hexagonal Ge6 Mn6 Zn1 (P6/mmm) | r2SCAN meta-GGA | site moments (Mn) 2.56 μB
tetragonal Fe1 Mg14 Mn1 O16 (P4/mmm) | r2SCAN+U | electron mass (along c) 29 m_e